r2SCAN molecular dynamics predicts that the recoil ejection of OH from the surface of rearranged form of hydroxylated hexagonal La2O3(0001), with OH (kick along the outward normal to the group OH as a whole, which has 2 O-La bonds to the surface and whose O lies 0.76 Å below the highest atom, 1.20 nm² cell at 0 K, one trajectory after a recoil of 6.239 eV) has a z(6.49 fs) − z(0) for OH of 0.54 angstrom, a z(13.42 fs) − z(0) for OH of 1.07 angstrom, a z(19.66 fs) − z(0) for OH of 1.51 angstrom, a z(27.79 fs) − z(0) for OH of 2.04 angstrom, a z(36.62 fs) − z(0) for OH of 2.56 angstrom and a z(45.62 fs) − z(0) for OH of 3.05 angstrom.